Calculated properties

According to DFT-HSE06, a four-coordinate vacancy in polar HfO2 at a relative chemical potential Δμ(O) of −4.15 eV (remark: Fermi level 2 eV below the conduction edge) has a formation energy E_f of 2.19 eV.